Calculated properties

| Crystal | Symmetry | Case | Functional | Remark | Formation energy per atom [eV atom⁻¹] |
|---|---|---|---|---|---|
| La2Al2Pb3Ge | P3m1 | - | SevenNet-0 (machine-learned potential) | - | -0.29 |
| Co$_{3}$Cu$_{2}$Al$_{8}$ | Cmmm, No. 65 | - | DFT-LDA | doubtful: it includes the strain energy of another functional's geometry | -0.38 |
| CsKUBr$_{6}$ | F$\bar{4}$3m, No. 216 | - | GGA-PBEsol | - | -1.65 |
| Nb$_{4}$V$_{3}$C$_{2}$N$_{5}$ | Imm2, No. 44 | - | MACE-MPA-0 (machine-learned potential) | - | -0.83 |
| LaIrZn | Pnma, No. 62 | - | r²SCAN | - | -0.67 |
| Cs$_{2}$Mg$_{2}$KTlTe$_{4}$ | Cm, No. 8 | - | AM05 | - | -0.93 |
| Ta$_{2}$V$_{2}$Si$_{4}$As$_{3}$P | I4mm, No. 107 | - | SevenNet-0 (machine-learned potential) | - | -0.46 |
| RhAu$_{8}$ | I4/mmm, No. 139 | - | N12 | doubtful: it includes the strain energy of another functional's geometry | 0.05 |
| TiRuIrAl | F-43m | - | r2SCAN+SOC | - | -1.08 |
| La2Sc2Sb2P | I4/mmm | - | HSE | doubtful: it includes the strain energy of another functional's geometry | -1.29 |
| Ti2PtS4Se2 | Cm | - | PET-OMat-S+D3(BJ) (machine-learned potential) | - | -0.98 |
| TaW2S3Se3 | Cm | sheet, 1 layer | r2SCAN+D3(BJ) | - | -0.80 |
| Zr$_{2}$TiN$_{3}$ | P$\bar{6}$2c, No. 190 | - | HSE | doubtful: it includes the strain energy of another functional's geometry | -1.47 |
| Pu$_{2}$Zn$_{3}$Ga | R$\bar{3}$m, No. 166 | - | r²SCAN | - | -0.39 |
| MgCd2STeSe | C2/c | - | r²SCAN | - | -0.79 |
| CdMg5Te6 | Cm | - | r²SCAN | - | -0.97 |
| Ga2AlNAs2 | Cm | - | vdW-DF | doubtful: it includes the strain energy of another functional's geometry | -0.37 |
| Sc$_{8}$Ir$_{2}$Cu$_{3}$AuIn$_{2}$ | Pm, No. 6 | - | vdW-DF2 | doubtful: it includes the strain energy of another functional's geometry | -0.59 |
| CoPt$_{3}$Ni$_{4}$ | P4/mmm, No. 123 | - | WC | doubtful: it includes the strain energy of another functional's geometry | -0.03 |
| LaIrAl2 | Cmcm | - | optB88-vdW | doubtful: it includes the strain energy of another functional's geometry | -0.83 |
| WMo$_{2}$S$_{5}$Te | Cm, No. 8 | - | vdW-DF-cx | doubtful: it includes the strain energy of another functional's geometry | -0.93 |
| AuCu3In | Imma | - | r2SCAN+SOC | doubtful: it includes the strain energy of another functional's geometry | -0.05 |
| Ba$_{3}$CaMg$_{4}$Bi$_{8}$ | I4mm, No. 107 | - | DFT-LDA | doubtful: it includes the strain energy of another functional's geometry | -0.68 |
| Pt$_{8}$Al | I4/mmm, No. 139 | - | DFT-LDA | doubtful: it includes the strain energy of another functional's geometry | -0.32 |